Calculated properties

crystal  symmetry  theory  surface formation energy [J/m2]
Heusler AlMnPd2(3 3 1) surface  Fm-3m  r²SCAN  1.6